hexagonal Co2 La3 Ni1 Sn3 (space group P6̄2m) was studied in PBEsol, where its stiffness matrix element C33 equals 150.9 GPa, its stiffness matrix element C44 equals 55.63 GPa, its Hill-averaged Poisson ratio equals 0.298, its longitudinal sound velocity vl (polycrystalline) equals 4.276 km s⁻¹, its aggregate shear-wave velocity VS equals 2.295 km s⁻¹ and its Debye temperature derived from elastic moduli equals 276.8 K.
Within PBEsol, tetragonal Ge1 Li2 Mg1 S4 (space group I4̄2m) is found to have a stiffness matrix element C33 of 51.59 GPa, a stiffness matrix element C44 of 21.50 GPa, a Hill-averaged Poisson ratio of 0.324, a longitudinal sound velocity vl (polycrystalline) of 5.261 km s⁻¹, an aggregate shear-wave velocity VS of 2.683 km s⁻¹ and a Debye temperature derived from elastic moduli of 328.0 K.
Within PBEsol, tetragonal Cs2 F5 K1 O1 Sn1 (space group I4mm) is found to have a stiffness matrix element C33 of 55.06 GPa, a stiffness matrix element C44 of 14.27 GPa, a Hill-averaged Poisson ratio of 0.279, a longitudinal sound velocity vl (polycrystalline) of 3.496 km s⁻¹, an aggregate shear-wave velocity VS of 1.936 km s⁻¹ and a Debye temperature derived from elastic moduli of 238.7 K.
tetragonal Cu1 In1 Ni2 (space group P4/mmm) was studied in r2SCAN, where its stiffness matrix element C33 equals 206.3 GPa, its stiffness matrix element C44 equals 104.9 GPa, its Hill-averaged Poisson ratio equals 0.315, its longitudinal sound velocity vl (polycrystalline) equals 5.160 km s⁻¹, its aggregate shear-wave velocity VS equals 2.683 km s⁻¹ and its Debye temperature derived from elastic moduli equals 380.6 K.
tetragonal Br2 Cs1 H1 (space group I4/mcm) was studied in WC, where its stiffness matrix element C33 equals 16.95 GPa, its stiffness matrix element C44 equals 5.26 GPa, its Hill-averaged Poisson ratio equals 0.304, its longitudinal sound velocity vl (polycrystalline) equals 2.297 km s⁻¹, its aggregate shear-wave velocity VS equals 1.218 km s⁻¹ and its Debye temperature derived from elastic moduli equals 126.1 K.
rhombohedral Co3 Mo1 Nb2 (space group R3̄m) was studied in PBEsol, where its stiffness matrix element C33 equals 431.7 GPa, its stiffness matrix element C44 equals 97.90 GPa, its Hill-averaged Poisson ratio equals 0.307, its longitudinal sound velocity vl (polycrystalline) equals 6.488 km s⁻¹, its aggregate shear-wave velocity VS equals 3.423 km s⁻¹ and its Debye temperature derived from elastic moduli equals 480.4 K.
Within PBEsol, rhombohedral Ir2 Li1 Sc4 (space group R3̄m) is found to have a stiffness matrix element C33 of 140.8 GPa, a stiffness matrix element C44 of 40.24 GPa, a Hill-averaged Poisson ratio of 0.373, a longitudinal sound velocity vl (polycrystalline) of 4.479 km s⁻¹, an aggregate shear-wave velocity VS of 2.014 km s⁻¹ and a Debye temperature derived from elastic moduli of 255.3 K.
CsSbTe2 (space group R3m) was studied in vdW-DF2, where its stiffness matrix element C33 equals 42.97 GPa, its stiffness matrix element C44 equals 14.58 GPa, its Hill-averaged Poisson ratio equals 0.284, its longitudinal sound velocity vl (polycrystalline) equals 2.859 km s⁻¹, its aggregate shear-wave velocity VS equals 1.570 km s⁻¹ and its Debye temperature derived from elastic moduli equals 146.7 K.